the gas-phase reaction HfCl3(NSi2H6) → HfCl3 + NSi2H6, NSi2H6: disilylamido by a collision-limit estimate on r2SCAN-D4//PBE0-D3(BJ) (remark: not checked against measurements) => upper bound on log10(k∞/s⁻¹) at 200 °C -30.9, upper bound on log10(k∞/s⁻¹) at 300 °C -22.1, upper bound on log10(k∞/s⁻¹) at 400 °C -15.9
gas-phase reaction Zr(iPr)(NMe2)3 → Zr(NMe2)3 + iPr by a collision-limit estimate on CCSD(T)//PBE0-D3(BJ) (remark: not checked against measurements) => upper bound on log10(k∞/s⁻¹) at 200 °C -10.3, upper bound on log10(k∞/s⁻¹) at 300 °C -5.1, upper bound on log10(k∞/s⁻¹) at 400 °C -1.4
gas-phase reaction ScPh3 → ScPh2 + Ph by a collision-limit estimate on ωB97M(2)//PBE0-D3(BJ) (remark: not checked against measurements) => upper bound on log10(k∞/s⁻¹) at 200 °C -18.8, upper bound on log10(k∞/s⁻¹) at 300 °C -12.0, upper bound on log10(k∞/s⁻¹) at 400 °C -7.2
the gas-phase reaction GaMe(OH)2 → GaMe(OH) + OH by a collision-limit estimate on r2SCAN-D4//PBE0-D3(BJ) (remark: not checked against measurements) => upper bound on log10(k∞/s⁻¹) at 200 °C -28.2, upper bound on log10(k∞/s⁻¹) at 300 °C -20.1, upper bound on log10(k∞/s⁻¹) at 400 °C -14.4
gas-phase reaction V(NEt2)4 → V(NEt2)3 + NEt2 by a collision-limit estimate on r2SCAN-D4//PBE0-D3(BJ) (remark: not checked against measurements) => upper bound on log10(k∞/s⁻¹) at 200 °C -10.7, upper bound on log10(k∞/s⁻¹) at 300 °C -5.2, upper bound on log10(k∞/s⁻¹) at 400 °C -1.3
gas-phase reaction Cu(mmp) → Cu + mmp, mmp: 1-methoxy-2-methyl-2-propoxo by a collision-limit estimate on r2SCAN-D4//PBE0-D3(BJ) (remark: not checked against measurements) => upper bound on log10(k∞/s⁻¹) at 200 °C -12.5, upper bound on log10(k∞/s⁻¹) at 300 °C -7.4, upper bound on log10(k∞/s⁻¹) at 400 °C -3.8
the gas-phase reaction [AlH2(OEt)]2 → 2 AlH2(OEt) by a collision-limit estimate on ωB97M(2)//PBE0-D3(BJ) (remark: not checked against measurements) => upper bound on log10(k∞/s⁻¹) at 200 °C -6.9, upper bound on log10(k∞/s⁻¹) at 300 °C -2.2, upper bound on log10(k∞/s⁻¹) at 400 °C 1.1
gas-phase reaction InH(NMe2)2 → In(NMe2)2 + H by a collision-limit estimate on r2SCAN-D4//PBE0-D3(BJ) (remark: not checked against measurements) => upper bound on log10(k∞/s⁻¹) at 200 °C -12.5, upper bound on log10(k∞/s⁻¹) at 300 °C -7.4, upper bound on log10(k∞/s⁻¹) at 400 °C -3.8